Calculated properties

We ran WC on ScGaO3 (space group R3c) (remark: doubtful: it includes the strain energy of another functional's geometry) and found that its enthalpy of mixing ΔH_mix from the R-3c end members Sc₂O₃ and Ga₂O₃ is 29.37 meV/atom.